Computed values

formula, space group, functional, result
LiFr2AsO4, "Cmc21, no. 36", r²SCAN, hole mass along the a-axis 2.4 mₑ; effective mass of holes in the c direction 17 mₑ
AcIClF, "R3m, no. 160", r2SCAN+rVV10, VB1–VB2 splitting 0.00 eV
Sn3Ni12Ta, "P4/mmm, no. 123", r²SCAN, interband imaginary permittivity ε″ at 0.5 eV 35; interband imaginary permittivity ε″ at 0.75 eV 64; interband imaginary permittivity ε″ at 1 eV 75; interband imaginary permittivity ε″ at 1.25 eV 60; interband imaginary permittivity ε″ at 1.5 eV 45; interband imaginary permittivity ε″ at 2 eV 22
Zn5TaTi6, "Immm, no. 71", r²SCAN, average atomic basin volume of titanium from Bader analysis 11.9 Å³; average atomic basin volume of tantalum from Bader analysis 22.9 Å³; average atomic basin volume of zinc from Bader analysis 18.8 Å³
Ag3PbF7, Cm, r²SCAN, computed minimum direct band gap 0.42 eV; computed Eg (with SOC) 0.30 eV
CuRh2Fe, "P4/mmm, no. 123", r²SCAN, average atomic basin volume of iron from Bader analysis 9.9 Å³; average atomic basin volume of rhodium from Bader analysis 15.8 Å³; average atomic basin volume of copper from Bader analysis 10.7 Å³
PaCa2K3S6, "C2/m, no. 12", r2SCAN+rVV10, barycentre of the filled part of the S 3p band referenced to the valence band edge Ev -1.00 eV
Al2SrS4, "I422, no. 97", r2SCAN + spin-orbit coupling, spin-orbit-induced spin splitting in the valence band 0.00 meV; conduction band spin-splitting energy 5 meV